| Crystal | Symmetry | System | Functional | Density of states N(E) averaged over approximately E_F ± 0.4 eV [states/eV per atom] |
|---|---|---|---|---|
| tetragonal Y₂Ir₃PtSi₄ | P4̄m2, tetragonal | neutral Pt-on-Si antisite defect (Pt_{Si}) (site 3 of 3), periodic cell with 30 atoms | DFT-PBEsol | 0.496 |
| YHf3N4 | P63/mmc | - | DFT-PBEsol | 0.276 |
| ZrCoSi | P4/nmm | - | DFT-PBEsol | 0.744 |
| orthorhombic Au₄SnSiSb₂ | Imma, orthorhombic | - | HISS | 0.350 |